First-principles data

formula; space group; functional; remark; E_form [eV/atom]
BaSrSn2Se6; Imm2, #44; PBEsol+D3(BJ); doubtful: it includes the strain energy of another functional's geometry; -0.92
Li2NbBiSe6; R-3, #148; r²SCAN; doubtful: it includes the strain energy of another functional's geometry; -0.58
TaPt3; Pm-3m, #221; r²SCAN; -; -0.57
GeSnC2; P3m1, #156; MACE-MPA-0 (machine-learned potential); doubtful: it includes the strain energy of another functional's geometry; 0.91
ZnCd3Te4; P-43m, #215; PET-OMat-S (machine-learned potential); -; -0.46
Fe2SnSi; P-6m2, #187; PBE; doubtful: it includes the strain energy of another functional's geometry; -0.03
HgMgSnSe2S2; C2, #5; PBEsol; -; -0.55
TiSn3O8; C222; PBEsol; -; -1.95